compound & space group & case & theory & result \\
\hline
Mn₂Ge & No. 194 & neutral Mn vacancy, Wyckoff position 2c at (1/3, 2/3, 0.25), Mn-rich limit & r2SCAN & unrelaxed defect formation energy 0.63 eV; total magnetic moment change ΔM 4.2 μ_B \\
Sr₄RhO₆ & No. 167 & neutral Sr vacancy, Wyckoff position 6a at (0, 0, 0.25), Sr-rich limit & r2SCAN & unrelaxed defect formation energy 6.85 eV; total magnetic moment change ΔM 2 μ_B \\
LaAuAl & Pnma & neutral La vacancy, La-rich & r2SCAN & unrelaxed defect formation energy 3.08 eV \\
Ru2CrSn & Fm-3m & neutral Ru vacancy, Ru-rich & r2SCAN & unrelaxed defect formation energy 1.89 eV; total magnetic moment change ΔM 0.0 μ_B \\
Lu₄Hf₃O₁₂ & No. 2 & neutral O vacancy, under O-rich conditions, 2i site with fractional coordinates 0.17, 0.43, 0.57 & r2SCAN & unrelaxed defect formation energy 6.86 eV; total magnetic moment change ΔM 0.0 μ_B \\
spinel Mg₂GeO₄ & - & neutral O vacancy, oxygen chemical potential at its upper limit & r2SCAN & unrelaxed defect formation energy 5.53 eV; total magnetic moment change ΔM 0.0 μ_B \\
D019 MoCo₃ & No. 194 & neutral Co vacancy, cobalt chemical potential at its upper limit & r2SCAN & unrelaxed defect formation energy 1.96 eV; total magnetic moment change ΔM 1 μ_B \\
BaSb2 & P21/m & neutral Sb vacancy, site 2e at 0.45 0.25 0.9, Sb-rich & r2SCAN+rVV10 & unrelaxed defect formation energy 1.20 eV \\
A15 Ta₃Sb & - & neutral Ta vacancy, tantalum chemical potential at its upper limit & r2SCAN & unrelaxed defect formation energy 2.73 eV; total magnetic moment change ΔM 0.0 μ_B \\
C18H18ClFeN & P-1 & neutral H vacancy, site 2i at 0.25 0.16 0.52, H-rich & r2SCAN+rVV10 & unrelaxed defect formation energy 2.03 eV; total magnetic moment change ΔM 1 μ_B \\
Y₄CS & No. 10 & neutral Y vacancy, Wyckoff position 2m (0.24, 0, 0.77), Y-rich conditions & r2SCAN & unrelaxed defect formation energy 2.95 eV; total magnetic moment change ΔM 2 μ_B \\
Zn₄P₆ON₁₂ & No. 217 & neutral N vacancy, nitrogen chemical potential at its upper limit & r2SCAN & unrelaxed defect formation energy 4.22 eV; total magnetic moment change ΔM 1 μ_B \\
ScTi₂N₂ & No. 71 & neutral N vacancy, nitrogen chemical potential at its upper limit & r2SCAN & unrelaxed defect formation energy 4.83 eV; total magnetic moment change ΔM 0.0 μ_B \\
InTe & Fm-3m & neutral In vacancy, In-rich & r2SCAN+rVV10 & unrelaxed defect formation energy 0.46 eV \\
Ca₄ZnO₅ & No. 79 & neutral Zn vacancy, zinc chemical potential at its upper limit & r2SCAN & unrelaxed defect formation energy 6.38 eV; total magnetic moment change ΔM 2 μ_B \\
AgZn2AlSe4 & I-42m & neutral Se vacancy, Se-rich & r2SCAN & unrelaxed defect formation energy 4.44 eV; total magnetic moment change ΔM 0.0 μ_B \\